| Formula | Symmetry | Functional | Energy of the lowest d-d exciton by the Bethe-Salpeter equation [eV] |
|---|---|---|---|
| Y2V2O7 | Fd-3m | the spin-polarised Bethe-Salpeter equation (on G0W0's levels from HSE06) | 0.41 |